Computed values

We ran GGA-PBEsol on Ba2Si3Ge in Imm2 and found that its mean bond length at the Ge site for 3-fold coordination is 2.495 Å.